First-principles data

compound, space group, case, method, remark, result
orthorhombic SrZnHf2N4 (strontium zinc hafnium nitride), Cmcm, -, HSE06 + SOC, -, "undoped conductivity σ along lattice vector a divided by scattering time τ at 900 K 0.00065 ×10¹⁸ per Ω m s; b-axis electrical conductivity per relaxation time σ/τ of the undoped material at 900 K 0.00023 ×10¹⁸ per Ω m s; σc/τ (undoped, 900 K) 0.00022 ×10¹⁸ per Ω m s"
PtPS, Pbcn, -, r2SCAN+rVV10, has imaginary modes, ω_max 514 cm-1; highest zone-centre LO frequency 512 cm-1
Zr2Se, Pnnm, -, DFT (r2SCAN), -, root-mean-square displacement of Zr along one axis at 298 K 0.069 Å; root-mean-square displacement of Se along one axis at 298 K 0.070 Å
monoclinic InGa3N4 (indium gallium nitride), Cm, -, hybrid DFT (HSE06), -, electronic part of the relative permittivity (εel) 5.58; refractive index (RI) 2.36; Δn 0.047; normal-incidence reflectance below the band gap 0.164; electronic contribution to the polarizability 14.3 Å³ per formula unit
monoclinic BaNi2S4 (barium nickel sulfide), P2_1/m, at T = 600 K, DFT (r2SCAN), -, κ-weighted median phonon group velocity for transport along the most conductive direction 1.6 km s⁻¹; median lifetime of heat-carrying phonons along the direction of highest thermal conductivity 5.3 ps
LaZnInS3, Pnma, -, DFT (r2SCAN), -, centroid of the La-projected phonon DOS 104 cm-1; centroid of the Zn-projected phonon DOS 134 cm-1; centroid of the In-projected phonon DOS 54 cm-1; centroid of the S-projected phonon DOS 206 cm-1
orthorhombic CsBaPS4, Pnma, holes, HSE06 + SOC, -, "Seebeck coefficient (1e+18 cm⁻³ doping, 600 K) 678 μV/K; Seebeck coefficient (1e+19 cm⁻³ doping, 600 K) 480 μV/K; Seebeck coefficient (1e+20 cm⁻³ doping, 600 K) 282 μV/K; Seebeck coefficient (1e+21 cm⁻³ doping, 600 K) 92 μV/K"
rhombohedral Ca3GeN3, R-3, -, DFT (r2SCAN), -, ω_max 681 cm-1; highest zone-centre LO frequency 681 cm-1; centroid of the phonon DOS 312 cm-1; Debye temperature ΘD based on the mean phonon frequency ⟨ω⟩ 599 K; maximum phonon gap 75 cm-1; energy of zero-point lattice vibrations 58.0 meV/atom
orthorhombic WO3 (tungsten oxide), P2_12_12_1, at T = 600 K, DFT (r2SCAN), -, Λ_median of heat-carrying phonons 7.0 nm; v_median of heat-carrying phonons 2.8 km s⁻¹; median τ of heat-carrying phonons 2.1 ps
rock-salt YSb, -, holes, r2SCAN + SOC, "The undoped crystal's own electrons and holes change the coefficient by 10 μV/K or more up to 10²¹ per cm³ at 300 K, up to 10²¹ at 600 K and up to 10²¹ at 900 K, and the second set's often at heavier doping and lower temperature too. Those values, of which some even have their sign reversed, hang on the overlap, and on giving electrons and holes the same relaxation time. r2SCAN can close a real gap. HSE06 gives these bands no gap", "Seebeck coefficient (1e+18 cm⁻³ doping, 900 K) -21 μV/K; Seebeck coefficient (1e+19 cm⁻³ doping, 900 K) -21 μV/K; Seebeck coefficient (1e+20 cm⁻³ doping, 900 K) -19 μV/K; Seebeck coefficient (1e+21 cm⁻³ doping, 900 K) 14 μV/K"
tetragonal AlCrSbO6, P4_2nm, -, r2SCAN+U and HSE06, -, maximum longitudinal piezoelectric coefficient e33* 0.10 C/m2; longitudinal d_max 0.4 pC/N; highest shear-mode piezoelectric charge coefficient 0.8 pC/N; absolute value of the hydrostatic piezoelectric charge coefficient 0.0 pC/N; longitudinal g_max 2.5 mV m/N; largest electromechanical coupling k_t² 0.0 %
hexagonal Ca3FeN3 (calcium iron nitride), P6_3/m, -, DFT (r2SCAN), -, root-mean-square displacement of Ca along one axis at 0 K 0.048 Å; root-mean-square displacement of Fe along one axis at 0 K 0.039 Å; root-mean-square displacement of N along one axis at 0 K 0.060 Å
rhombohedral ZnP2N4, R-3, -, DFT (r2SCAN), -, centroid of the Zn-projected phonon DOS 199 cm-1; centroid of the P-projected phonon DOS 582 cm-1; centroid of the N-projected phonon DOS 668 cm-1
orthorhombic Ba3ZnB5O10(PO4), Pmn2_1, -, DFT (r2SCAN), -, root-mean-square displacement of Ba along one axis at 298 K 0.094 Å; root-mean-square displacement of Zn along one axis at 298 K 0.086 Å; root-mean-square displacement of B along one axis at 298 K 0.078 Å; root-mean-square displacement of P along one axis at 298 K 0.076 Å; root-mean-square displacement of O along one axis at 298 K 0.094 Å
AgGa5Se8, P-42m, at 300 K, r2SCAN+rVV10, -, phonon thermal conductivity along the a axis 4.0 W/mK; lattice thermal conductivity along the b axis 4.0 W/mK; κph ∥ c 1.0 W/mK
monoclinic La2AuP2O, C2/m, holes, HSE06 + SOC, -, "Seebeck coefficient (1e+18 cm⁻³ doping, 600 K) -29 μV/K; Seebeck coefficient (1e+19 cm⁻³ doping, 600 K) 104 μV/K; Seebeck coefficient (1e+20 cm⁻³ doping, 600 K) 141 μV/K"